First-principles data

the reaction AlH2(Cp)* → AlH2* + (Cp)* on Al/Cu-terminated θ-CuAl2(101) was studied in harmonic transition-state theory on RPBE//rev-vdW-DF2 (remark: no saddle was found on the path), where its log10 of the forward rate constant in s⁻¹ (200 °C) equals 7.3, its log10 of the forward rate constant in s⁻¹ (300 °C) equals 8.4, its log10 of the forward rate constant in s⁻¹ (400 °C) equals 9.2, its log10 of the backward rate constant in s⁻¹ (300 °C, per site at unit coverages) equals 9.2 and its log10 of the reaction probability per collision from the gas (300 °C) equals -4.6.

A complex of S at a substitutional site and S at a substitutional site in diamond cubic Si [Fd-3m] (charge +1, spin 1/2, about D3d symmetry, nucleus: Si with 4 Si at 2.35 to 2.37 Å, 2.36 Å from the atom with the most spin, mean of 12 alike) was studied in PBEsol on HSE06 geometries (remark: probably depends on the cell's size; sensitive to the k-mesh; the isotropic part lacks core polarization), where its isotropic ²⁹Si hyperfine coupling a equals 2.49 MHz and its axial ²⁹Si hyperfine coupling b (A∥ = a + 2b) equals -0.27 MHz.

Within r2SCAN+rVV10, the etch step (*O)SiF3 + HF(g) + HF(g) → *OH + HF(g) + SiF4(g) (HF breaking the last Si-O back bond, with a second HF as the proton's relay; once the site has reacted with 2 HF) on α-cristobalite SiO2(101) with 4.9 single Si-OH groups per nm² (1.63 nm² supercell) (remark: this method missed its lab check on barriers; a higher saddle may lie on the way; the saddle covers only a later part of the step) is found to have an activation barrier (from the adsorbed state) of 1.24 eV and a transition-state energy (relative to the separated reactants) of -0.12 eV.

the gas-phase ligand-exchange TS for BH2CH3 + SiH4 → BH3 + SiH3CH3 (singlet PES) was studied in ωB97X-D3(BJ), where its B-C distance (breaking bond) equals 1.85 Å, its B-C Mayer bond order (breaking bond) equals 0.54, its Si-H distance (breaking bond) equals 1.88 Å, its Si-H Mayer bond order (breaking bond) equals 0.27, its B-H distance (forming bond) equals 1.22 Å and its B-H Mayer bond order (forming bond) equals 0.67.

Within r2SCAN meta-GGA, an O atom (bonded to 2 In, 1 Ga and 1 Zn; 2.94 Å from the defect) at an O vacancy with one H 2.3 Å away (charge -1; as H on metal; the missing O was bonded to 3 In and 1 Ga; the metals nearest to the vacant site are In at 1.9 Å, In at 1.9 Å, Ga at 2.1 Å, In at 2.6 Å and Ga at 3.6 Å) in amorphous-phase InGaZnO4 (remark: such values missed their lab check; a learned potential made the glass; it may ionize in a larger cell; metals trap two of the electrons, and in HSE06 such forms are almost never as stable as charge +1) is found to have a quadrupole coupling C_Q of ¹⁷O of 3.63 MHz and a field-gradient asymmetry η of 0.84.

Within PBEsol ΔSCF on r2SCAN+rVV10 geometries, a surface O atom (bonded to Hf, and to Hf of the adsorbate; 0.6 Å above the adsorbate-free surface's top heavy atom) beside the adsorbed product of the step Hf(NMe2)3* → Hf(NMe2)2* + NMe2* (earlier: Hf(NMe2)4 dissociates at its bond to NMe2) on clean (-111) face of HfO2 in the monoclinic phase (θ = 0.76 nm⁻²) (remark: its lab check passed, but had no case like this; the product may have lower forms) is found to have a core-level O 1s binding energy (from the vacuum level of the adsorbate-free surface, calibrated to one measured line) of 535.04 eV and a core-level O 1s binding-energy shift (relative to the substrate's own line) of -0.61 eV.

Y on Mg's site in MgZnSe2 [P-4m2] (an ordered alloy) was studied in DD-RSH-CAM, where its distance from the Y atom to its nearest neighbour, Se (charge +1) equals 2.69 Å, its displacement of the Y atom from the lattice site (charge +1) equals 0.02 Å, its distance from the Y atom to its nearest neighbour, Se (charge -1) equals 2.71 Å and its displacement of the Y atom from the lattice site (charge -1) equals 0.34 Å.

Within r2SCAN meta-GGA, (111) cleavage through a layer of substitutional Pd on Co sites in CoSi2 [Fm-3m] (fluorite type, Pd at 2.05 per nm² (1 per 4 in-plane primitive cells), neutral, cleavage between atomic planes 1.53 Å apart, Si-outermost on each side, Pd already in the bulk prior to cleaving) is found to have a Bader charge of Pd of -1.57 e, a shortest Pd-Si distance of 2.436 Å and an expansion normal to the sheet of 0.08 Å.

A complex of Ca substituting for Ga and Cd substituting for Ga in alpha-GaN (total magnetic moment 1 μB for q = -1 and 0 μB for q = -2, metastable configuration at q = -2) was studied in HISS (remark: the pair isn't bound at some charges), where its mass-weighted displacement ΔQ between the charge states (-1/-2) equals 2.13 amu^½ Å and its largest displacement of an atom between the charge states (-1/-2) equals 0.16 Å.

Ti substituting for Y in cubic Y2O3 [Ia-3] (charge +2, spin 1/2, on the Y site with 6 O at a mean 2.28 Å, about C1 symmetry, nucleus: Ti with 5 O at 1.85 to 2.13 Å, part of the defect, 2.93 Å from the atom with the most spin) was studied in r2SCAN on HSE06 geometries (remark: transition-metal guests' couplings missed their lab check; in a test radical the isotropic part was over 25% off the all-electron value), where its isotropic ⁴⁷Ti hyperfine coupling a equals 1.90 MHz and its axial ⁴⁷Ti hyperfine coupling b (A∥ = a + 2b) equals 0.17 MHz.

Within r2SCAN meta-GGA, N substituting for O near the SiO2/Al0.25Ga0.75N interfaces on both polar faces (1.1 Å into a-SiO2 from interface 1, where SiO2 meets the metal-polar (0001) face of Al0.25Ga0.75N, neighbours: 1 Al, 1 Si) (remark: one site in one model; the same calculation in HSE06 missed its lab check) is found to have an effective correlation energy U (charge +1) of 0.81 eV and an effective correlation energy U (charge 0) of 1.24 eV.

An In atom (with a share of the trapped electrons; neighbours O at 2.10, 2.17 and 2.23 Å; nearest metal Zn at 2.71 Å; 3.84 Å from the defect) at interstitial H (charge -1; as a hydroxyl; nearest metals Zn at 2.4 Å, Zn at 2.4 Å, Zn at 2.5 Å, In at 2.5 Å and In at 3.1 Å) in amorphous indium-zinc oxide (5:1 In:Zn) was studied in HSE06 on r2SCAN geometries (remark: such values missed their lab check, which had only other elements; a learned potential made the glass; metals trap two of the electrons, and in HSE06 such forms are almost never as stable as charge +1; includes a lasting rearrangement of the glass), where its quadrupole coupling C_Q of ¹¹⁵In equals -352 MHz and its field-gradient asymmetry η equals 0.49.

An interstitial P atom in CoSi [P213] (preferred site: substitutional P_Si with a Si_Co antisite and an off-lattice Co, nearest neighbours of P: 6 Co, 2 Si, μ_P from P2(g)) was studied in r2SCAN+rVV10 on rescaled r2SCAN geometries (remark: not checked against measurements), where its solution energy (without zero-point energy) equals 4.83 eV and its solution energy (with zero-point energy from r2SCAN) equals 4.88 eV.

solid C3H6AsN (SMILES C[As](C)C#N) (P-1 phase, molecular solid, 2 formula units in each primitive cell) was studied in r2SCAN+rVV10//rev-vdW-DF2 (remark: the same calculation in rev-vdW-DF2 missed its lab check on differences between like compounds; melting and decomposition are ignored; the crystal's vibrations may need more k-points), where its log10 of the vapor pressure in Pa (-25 °C) equals -0.2, its log10 of the vapor pressure in Pa (25 °C) equals 2.3, its log10 of the vapor pressure in Pa (75 °C) equals 4.0 and its sublimation temperature at a vapor pressure of 1 Torr equals 295 K.

w-AlN with 6.25% Si and 2.08% compensating vacancies on the cation sublattice ((0001)-oriented film at +3% biaxial strain, single Al44Si3N48 special quasirandom structure, lowest unconstrained polarization-switching path found for 48 formula units) was studied in HSE06 on r2SCAN+rVV10 geometries (remark: not checked against measurements), where its switching barrier equals 59.6 meV per formula unit.

the reaction Rh(CH3C(O)CHC(CH2)O)(cod)* → Rh(cod)* + CH3C(O)CHC(CH2)O* on Rh(100) (cod: 1,5-cyclooctadiene) was studied in harmonic transition-state theory on optB88-vdW//rev-vdW-DF2 (remark: the same calculation in rev-vdW-DF2 missed its lab check on barriers; the saddle has no imaginary mode on a rigid slab; the barrier may be too low, as DFT didn't follow the whole path), where its log10 of the backward rate constant in s⁻¹ (300 °C, per site at unit coverages) equals 6.3.

Within r2SCAN meta-GGA, an O atom (bonded to 3 Ga; 3.63 Å from the defect) (the lower in coupling of 2 such) at an O vacancy (charge +2; the missing O was bonded to 3 Ga; nearest metals Ga at 1.7 Å, Ga at 2.1 Å, Ga at 2.8 Å, Ga at 3.1 Å and Ga at 3.6 Å) in amorphous Ga2O3 (remark: such values missed their lab check; a learned potential made the glass; includes a lasting rearrangement of the glass) is found to have a quadrupole coupling C_Q of ¹⁷O of 5.48 MHz and a field-gradient asymmetry η of 0.17.

Within r2SCAN+rVV10, rearranged bare-surface C54-TiSi2(001) with 11.5 Br atoms per nm² adsorbed (1.57 nm² supercell) (remark: a rebuilt layer, which a real surface needn't reach) is found to have a mean Bader charge (added Br bonded to 2 Ti) of -0.59 e and a mean Br-Ti bond length (added Br bonded to 2 Ti) of 2.589 Å.

In at the Σ13 (431)[-111] symmetric tilt grain boundary in fcc Cu (substituting on the most open Cu site, one solute atom per 0.98 nm²) was studied in r2SCAN meta-GGA (remark: this method missed its lab check), where its segregation energy from a substitutional site in bulk Cu (negative if bound) equals -0.92 eV.

Within PBEsol (partly with r2SCAN force constants) + T-matrix and Boltzmann transport, Zn substituting for Si in 4H-SiC (4H polytype, Si(h) site, q = -1, 1 unpaired electron, no phonon-carrier scattering, directionally averaged) (remark: the same calculation in r2SCAN missed its lab check on dopants that give free carriers; the defect's scattering is probably a little low; leaves out scattering by the defect's spin or reorientation; rough, as it's largely extrapolated to long waves; rough, as its electronic state depends on the k-points; sensitive to a small gap between the defect's levels) is found to have a lattice thermal conductivity at 300 K (1e21 defects/cm³) of 66.5 W/(m K).

Within r2SCAN meta-GGA, Fe substituting for Zr in ZrC [Fm-3m] is found to have a Bader charge of Fe of 1.13 e, a magnetic moment of Fe of 2.87 μB, a relaxation volume of -6.7 Å³ and a shortest Fe-C distance of 2.30 Å.

The reaction C=C + NH3 → C(NH2)-CH of one molecule with one C=C bond in amorphous carbon hydrogenated to 36 at.% H (model composition C96H54) (reaction at the bond whose TS lies lowest of those examined) was studied in rev-vdW-DF2 on r2SCAN+rVV10 geometries (remark: barely checked against measurements; the glass is a bond-switching model; probably about 0.2 eV too low, to judge by coupled cluster on molecules), where its activation barrier (from the molecule's lowest state beside the bond) equals 2.00 eV.

Ca at a substitutional site in C [Fd-3m] (charge state +2, 2 unpaired electrons, free-carrier scattering neglected, defect concentration 1 × 10²⁰ cm⁻³, T = 300 K, RTA) was studied in HSE06 (partly with r2SCAN force constants) + T-matrix and Boltzmann transport (remark: the same calculation in r2SCAN missed its lab check on dopants that give free carriers; leaves out scattering by the defect's spin or reorientation; may not be converged in the phonon mesh; rough, as its spin state depends on the k-points), where its phonon frequency (below which 50% of the heat is carried) equals 9.9 THz and its phonon mean free path (below which 50% of the heat is carried) equals 230 nm.

Within r2SCAN meta-GGA, a complex of O substituting for As and an interstitial H atom in B3 AlAs (defect charge +2, Cs point symmetry) is found to have a bond length O-H (at the defect, 64-site cell, one k-point) of 0.979 Å and a net spin moment of 0 μB.